DFT results

1. orthorhombic BaSrPdAg (#38), (001)-plane biaxial strain: +1%: r²SCAN (remark: without LO-TO splitting) top zone-centre optical mode 123 1/cm
2. tetragonal Mg2SnSiN4 (#121), under 15 GPa pressure: r²SCAN lattice parameter a 4.403 Å, c lattice constant 9.209 Å, D_calc 4.677 g/cc, average distance from each atom to its closest neighbor 1.837 Å, min. Si–1NN distance 1.731 Å, distance from silicon to the furthest atom in its first coordination sphere 1.731 Å
3. cubic ScIr3C (#221): r²SCAN density of states within about 0.2 eV of the Fermi energy 0.449 states/eV per atom
4. MgZn5S4Se2 (P3m1), +1% biaxial strain in the (0001) plane: DD-PBE0 calculated minimum vertical band gap 2.947 eV